At the rigid-ion Morse (force field) level, Ca1 O6 Sr1 Ti2 (Pmm2) (remark: doubtful) shows a V/N of 12 Å3/atom.